DFT results

Task: estimate the r2SCAN result for Cr at the (10-12)[1-210] symmetric tilt grain boundary in hcp Ru (one solute atom per 0.69 nm²) (remark: not checked against measurements).
Answer: ΔE_seg,FS from substitutional bulk Ru, minimum-energy site on either fracture surface, negative if bound -0.47 eV